| crystal | symmetry | functional | remark | formation energy per atom [eV/atom] | experiment |
|---|---|---|---|---|---|
| tetragonal KLa$_2$Mg$_4$O$_8$Rb | I4/mmm | PBEsol | - | -2.47 | - |
| moganite (O$_2$Si) | - | LDA | doubtful: it includes the strain energy of another functional's geometry | -3.04 | O2Si (α-tridymite): formation enthalpy -3.1406 eV/atom (298 K) |
| tetragonal As$_4$CdMgSi$_2$ | I$\bar{4}$ | PBEsol | - | -0.19 | - |
| monoclinic GaInO$_6$Sc$_2$ | Cm | MACE-MPA-0+D3(BJ) (machine-learned potential) | - | -2.78 | - |